DFT results

- YNi4Ge (space group P6222), (10-10) surface: r²SCAN (remark: on the Y3Ni2Ge side of (10−10), N next to Ni and Y, H to Ni, at a higher saddle than the lowest, with the bond at 1.33 Å) transition-state energy for splitting NH3 in r2SCAN -0.42 eV